monoclinic Cu₂Pd₅ (space group C2/m), (1 0 0)-oriented surface, 10.9 Å slab by LDA -> γ_surf 2.25 J m⁻²
trigonal ordered In₀.₁₂₅Ga₀.₈₇₅Se (space group P3m1), Hᵢ⁰, 48 atoms/cell by PBE+D3(BJ) (remark: doubtful) -> total magnetic moment per cell 0.121 Bohr magnetons, maximum local spin moment 0.007 Bohr magnetons
rhombohedral WHf₃C₄ (space group R3̄m), V(W)⁰, 32 atoms/cell by PBE -> density of states within about 0.4 eV of the Fermi energy 0.244 states/eV per atom
rhombohedral ordered Ga₀.₆Al₀.₄As₀.₄Sb₀.₆ (space group R3m) by PET-MAD-S 1.6 (machine-learned potential) -> compression modulus 58 GPa
chalcopyrite AgGaS2 (space group I-42d), (110) surface, 4.1 Å film by PBE -> CBM depth below vacuum 3.90 eV
wurtzite indium mononitride (space group P6₃mc), Cd(In), substitution level 1/18 by PBEsol -> a-axis length 3.532 Å, c 5.715 Å, average distance from the impurity site to the 4 nearest atoms 2.231 Å, ΔV_atom/V_atom 0.237 %
hexagonal ordered Ge₀.₇₅Si₀.₂₅ (space group P6₃mc), (101̄0)-oriented surface, 10.4 Å slab, dangling bonds saturated with H by HSE06@PBE -> CBM depth below vacuum 3.38 eV
orthorhombic SiCO₄ (space group C222₁), Al(Si), substitution level 1/4 by PBEsol -> ΔE_sub 1.81 eV
monoclinic ordered Hf₀.₅Ti₀.₅S₂ (space group P2/m) by PBEsol (remark: doubtful: the gap is so narrow that the bands may be inverted) -> direction-averaged hole mass m_h (harmonic mean) 0.618 m_e
hcp Ag (space group P63/mmc), (0001) surface, 9.6 Å film by PW91 -> density of states within about 0.2 eV of the Fermi energy 0.299 states/eV per atom
Sb2STe2 (space group R3m) by LDA -> direction-averaged hole mass m_h (harmonic mean) 0.249 m_e
monoclinic hafnium(IV) silicate (HfSiO₄) (space group P2/c) by PBE -> calculated band gap 3.93 eV [lab value: HfSiO4 (amorphous): band gap 6.0 eV]
monoclinic ordered Ge₁.₅Si₁.₅N₄ (space group Pm), V(N)⁰ (site 4 of 8), 28 atoms/cell by PBEsol -> average outward relaxation of the first-neighbor shell around the defect -0.072 Å, maximum atomic displacement in the host lattice 0.252 Å
rhombohedral ordered Mg₀.₅Zn₀.₅Se (space group R3m), (112̄0)-oriented surface, 16.6 Å slab by PBEsol -> E_vac − E_VBM 5.94 eV
HfTiO4 (space group I41/amd), (110) surface, 4.8 Å film by LDA -> calculated min. direct gap 3.119 eV
SnMoSSe3 (space group Cm), sheet, 1 layer by r2SCAN+rVV10 -> E_vac − E_F 5.52 eV